BEEF-vdW run on InNi4 (Immm) finished: magnetization M = 0.27 μ_B/atom